In4Au in Ccce by DFT (PBE) => theoretical band gap 0.00 eV